First-principles data

According to HISS, C on Si's site with added H near the interface of SiO2 on 4H-SiC(11-20) (2.3 Å into the 4H-SiC from interface 1) (remark: one site in one model; not checked against measurements) has a passivation reaction energy (negative if exothermic) exchanging atoms with H2 molecules (Fermi level at mid-gap of 4H-SiC) of 0.20 eV.